[HSE06 on r2SCAN geometries] amorphous In-Ga oxide (In:Ga = 1:5), O atom (bonded to 3 Ga; 2.94 Å from the defect) at interstitial H (charge -1; as a hydroxyl; nearest metals Ga at 2.4 Å, Ga at 2.5 Å, Ga at 2.5 Å, Ga at 2.7 Å and Ga at 2.8 Å) (remark: such values missed their lab check; a learned potential made the glass; metals trap two of the electrons, and in HSE06 such forms are almost never as stable as charge +1): ¹⁷O quadrupolar coupling constant C_Q = 5.44 MHz